Calculated properties

a-Si3N4 with 4.3 NH2/nm² and 4.3 NH/nm², reaction N-H* + Ru(tmm)(CO)3 → N-Ru(CO)3(tmm·H)* (Ru(tmm)(CO)3 = tricarbonyl(trimethylenemethane)ruthenium) at a full inhibitor layer of CF3COOH (bound by CF3COOH + NH2* → C2O2F3* + NH3; 3.4 per nm²), 1.16 nm² surface unit cell, gas-phase pressure of 10 Pa by transition-state theory on HSE06-D3(BJ)//r²SCAN+rVV10 (remark: not checked against measurements; from a constrained structure, not a true saddle; its edge-sharing tetrahedra may be unusually reactive; one patch of a glass that a learned potential made; the slab has a lower form; the true top may be higher; with estimated vibrations) => common logarithm of the forward reaction rate coefficient (per second, from the adsorbed state) at 250 °C -9.1